r²SCAN + a Boltzmann size-effect model run on hexagonal tungsten carbide, monocrystalline with (10-10) top facet, current flow in the plane of that facet and normal to [0001], zero surface specularity (remark: not checked against measurements; its bulk resistivity comes from a calculation that missed its lab check) finished: line resistivity at 295 K (5 nm CD, aspect ratio 1) = 53.8 uOhm cm, line resistivity at 295 K (10 nm CD, aspect ratio 1) = 34.1 uOhm cm, line resistivity at 295 K (20 nm CD, aspect ratio 1) = 23.6 uOhm cm
HSE06-D3(BJ)//r²SCAN+rVV10 run on a-Ta2O5 with a surface OH coverage of 4.7 per nm², HfCl4 adsorbed on a full inhibitor layer of acetic acid (bound by AcOH + OH* → C2H3O2* + H2O; 3.9 per nm²), less one molecule per cell,, supercell area of 1.27 nm² (remark: not checked against measurements; one patch of a glass that a learned potential made; the slab has a lower form) finished: molecular adsorption energy, E(surface + molecule) − E(surface) − E(molecule) = -2.15 eV
r²SCAN+rVV10//rev-vdW-DF2 run on CH3N(CH)CH2* → CH3N(C)CH2* + H* on Mo(110) (remark: the same calculation in rev-vdW-DF2 missed its lab check) finished: forward barrier Ea,fwd, referenced to the adsorbed reactant = 0.56 eV
rev-vdW-DF2 run on SiIN(CH3)2* dissociation to N(CH3)2* and SiI* on the Si termination of ZrSi2(021) (c < a < b setting) finished: stretched N-Si bond length in the TS geometry (bond breaking) = 2.60 Å, abs(ν_imag) at the TS, rigid slab = 185 cm-1, net adsorbate charge at the transition state from Bader analysis = -0.76 e, ZPE correction to Ea,fwd = -0.02 eV
B2GP-PLYP-D3(BJ)//ωB97X-D3(BJ) run on gas-phase dissociative ionization e⁻ + TaCl4(NEtMe) → TaCl4⁺ + NEtMe + 2 e⁻ (remark: not checked against measurements) finished: 0 K thermochemical limit for the reaction = 10.52 eV
r²SCAN+rVV10 run on hydroxylated rutile SnO2(110), with 4.7 terminal OH and 4.7 bridging OH per nm², reaction O-GaMe2* + H2O → O-GaMe(OH)* + CH4 (co-reactant's ligand exchange; following O-H* + GaMe3 → O-GaMe2* + CH4; the grafted Ga is bonded to one O and one OH of the surface), 1.29 nm² cell (remark: not checked against measurements; sensitive to the slab's thickness) finished: adsorption energy before reaction (negative if bound) = -0.82 eV, reaction energy after desorption of the gaseous product, relative to the separated reactants = -1.37 eV, reaction energy to the adsorbed product state, referenced to the separated reactants, before desorption = -1.55 eV, desorption energy of the volatile product = 0.18 eV
DD-PBE0 on HSE06 geometries run on beta-silicon nitride, N self-interstitial (N_i), charge 0, spin 1/2, about Cs symmetry, nucleus: Si with 4 N at 1.68 to 1.71 Å, 1.68 Å from the atom with the most spin finished: Voronoi spin population of the atom = 0.025 electrons
CCSD(T)//ωB97X-D3(BJ) run on dissociative ionization of gaseous SeH(NCO) by electron impact to give SeH + NCO⁺ + 2 e⁻ (remark: not checked against measurements) finished: 0 K thermochemical limit for the reaction = 14.16 eV
CCSD(T)//ωB97X-D3(BJ) run on the gas-phase dissociative ionization e⁻ + GeHMeCl2 → GeMeCl2 + H⁺ + 2 e⁻ (remark: not checked against measurements) finished: 0 K thermochemical limit for the reaction = 17.09 eV
scalar-relativistic Hartree-Fock run on Fe + Pt system (two neutral atoms in free space), lowest-lying state found, measured from the free-atom dissociation limit (remark: not checked against measurements) finished: interaction potential at an internuclear distance of 0.7 Å = 736.5 eV, interaction potential at an internuclear distance of 0.8 Å = 418.0 eV, interaction potential at an internuclear distance of 0.9 Å = 247.0 eV
rev-vdW-DF2 run on alpha-cristobalite SiO2 (101) surface carrying 4.9 × 10¹⁴ single silanols/cm², band of the bend of OH bonded to Hf and Si (mixed with the bend of OH bonded to Si; motion of the slab's own bonds; the higher in wavenumber of 2 such; 2 modes per cell) at the reacting site before the step Hf-O-H* + ZrCl4 → Hf-O-ZrCl3* + HCl (earlier: HfCl4 binds at O-H and loses Cl as HCl, then H2O replaces the grafted group's Cl with OH, releasing HCl (three times)), simulation cell of 1.6 nm² (remark: not checked against measurements) finished: per-cell infrared absorption intensity for light polarized normal to the surface = 18 km/mol
HSE06 on r²SCAN geometries run on aluminum nitride (No. 186), Si_Al at the (11-20) prismatic stacking fault, R = 1/2[1-101], q = +1 (remark: not checked against measurements) finished: E_seg at the site nearest the fault plane, negative for binding = 0.085 eV, segregation energy at the lowest-energy site near the fault (negative = bound) = -0.172 eV